Simulation summary

At the PBE level, hexagonal LuHf2Zr (space group P-6m2) shows a density of states N(E) averaged over approximately EF ± 0.2 eV of 0.865 states/eV per atom and a mean carrier speed at the Fermi energy of 2.800 10⁵ m/s.

According to PBE, the (010) surface of IrPtSi2 (space group P21/m) (3.6 Å film) has a density of states N(E) averaged over approximately EF ± 0.2 eV of 0.512 states/eV per atom.

According to PBEsol, a (010)-oriented monoclinic TiIrSi2 surface (space group P21/m) (film thickness 8.0 Å) has a density of states N(E) averaged over approximately EF ± 0.2 eV of 0.620 states/eV per atom.

At the PBE level, the (11-20) surface plane of hexagonal iron palladium (FePd) (space group P-6m2) (film thickness 5.4 Å) shows a density of states N(E) averaged over approximately EF ± 0.2 eV of 0.806 states/eV per atom, a spin polarization ratio near the Fermi energy of -60.16 % and a maximum spin magnetic moment on a single atom of 3.049 μB.

According to PBEsol, rhombohedral HfTaSi2 (space group R-3m) has a density of states N(E) averaged over approximately EF ± 0.2 eV of 0.542 states/eV per atom and a mean carrier speed at the Fermi energy of 4.745 10⁵ m/s.

At the PBEsol level, a (010)-oriented orthorhombic ordered Ta0.5Nb0.5As0.5P0.5 surface (space group Imm2) (film thickness 5.1 Å) shows a density of states N(E) averaged over approximately EF ± 0.2 eV of 0.974 states/eV per atom.

According to r2SCAN+D4, a (001)-oriented bcc indium surface (film thickness 7.4 Å) (remark: doubtful: the k-mesh, or the interpolation on it, may be too coarse) has a density of states N(E) averaged over approximately EF ± 0.2 eV of 0.345 states/eV per atom.

According to PBEsol, a (010)-oriented orthorhombic ordered Zr0.5Ti0.5Si surface (space group Pmn21) (film thickness 20.1 Å) has a density of states N(E) averaged over approximately EF ± 0.2 eV of 0.478 states/eV per atom.